DFT results

Ag2Cu4La in I4/mmm | LDA+SOC | density of states within about 0.2 eV of the Fermi level: 0.625 states/eV per atom
SiBiTe3 in R-3 | LDA | bulk modulus: 28 GPa
Li2InAlSeS3 in P1, -0.8% biaxial strain in the (001) plane | r²SCAN | volume: 22 Å³/atom
SnFeRuZr in F-43m, uniaxially strained by +0.8% along [110] | r²SCAN (remark: without LO-TO splitting) | highest zone-center phonon: 230 cm-1